Computed values

formula & symmetry & theory & result \\
\hline
C22H24N6O12Zn2 & P-1 & r2SCAN+rVV10 & bulk modulus K 24 GPa \\
WNbTe4 & Cm, No. 8 & r2SCAN+rVV10 & shear modulus μ 24.2 GPa; E-modulus 62.0 GPa; Poisson's ratio 0.28; calculated density 8.34 g cm⁻³; bulk modulus 40.2 GPa; elastic anisotropy (universal index) 5.1 \\